r2SCAN meta-GGA gives Mg6SnSi2 (Immm) (no spin) a formation energy of -0.21 eV per atom.

rev-vdW-DF2 predicts that rhombohedral Li2H (R-3m) has a formation energy of -0.27 eV per atom.

rev-vdW-DF2 gives ZrI2 (Pmn21) a formation energy of -0.93 eV per atom. Experiment gives ZrI2 (phase not stated) a formation enthalpy of -259.41 kJ/mol (298 K).

r2SCAN meta-GGA gives KNb2B2O2 (R-3m) a formation energy of -1.63 eV per atom.

r²SCAN+rVV10 gives orthorhombic LiK2BAs2 (Cccm) a formation energy of -0.44 eV per atom.

r²SCAN+rVV10 gives tetragonal MgNaAs (P4/nmm) a formation energy of -0.78 eV per atom.

r²SCAN+rVV10 gives tetragonal SnCdNa2Te4 (I-42m) a formation energy of -0.64 eV per atom.

r²SCAN+rVV10 predicts that trigonal AlBiPbTe4 (P-3m1) has a formation energy of -0.33 eV per atom.

r²SCAN+rVV10 gives orthorhombic Rb2Te5 (Cmcm) a formation energy of -0.64 eV per atom.

r2SCAN meta-GGA predicts that orthorhombic ZnCaNI (Pmma) has a formation energy of -0.98 eV per atom.

r²SCAN+rVV10 predicts that CaZr2S3 (P-3m1) has a formation energy of -1.90 eV per atom.

r2SCAN meta-GGA predicts that orthorhombic KB2P2 (Pmc21) has a formation energy of -0.27 eV per atom.

HSE06+D3 gives rhombohedral potassium lutetium sulfide (R-3m) a formation energy of -2.16 eV per atom.

HSE06 hybrid DFT gives orthorhombic beryllium titanate (Cmcm) a formation energy of -2.87 eV per atom.

r2SCAN meta-GGA gives monoclinic Zn14As2S17 (Cm) a formation energy of -0.82 eV per atom.

rev-vdW-DF2 gives tetragonal lithium tetrahydroborate (P42/mnm) a formation energy of -0.34 eV per atom. Experimentally, LiBH4 (Pnma) has a formation enthalpy of -190.46 kJ/mol (single crystal, 298.15 K, solution calorimetry).

r²SCAN+rVV10 predicts that rhombohedral RhK3H6F12 (R-3) has a formation energy of -2.15 eV per atom.

r²SCAN+rVV10 predicts that tetragonal Ca2Cs3H4F3 (I4/mmm) has a formation energy of -1.84 eV per atom.

r2SCAN meta-GGA predicts that orthorhombic GaPtTm (Pnma) has a formation energy of -1.23 eV per atom.

r2SCAN meta-GGA predicts that orthorhombic SnCo2YC (Cmcm) has a formation energy of -0.26 eV per atom.

r²SCAN+rVV10 gives orthorhombic PtCaSi (Pnma) a formation energy of -1.00 eV per atom.

r2SCAN meta-GGA predicts that rhombohedral CsTaP2O8 (R-3) has a formation energy of -2.68 eV per atom.

DFT (PBEsol) gives Pd2TiTe2 (I-42d) a formation energy of -0.57 eV per atom.

HSE06 hybrid DFT gives orthorhombic CuRbS (Cmcm) a formation energy of -0.87 eV per atom.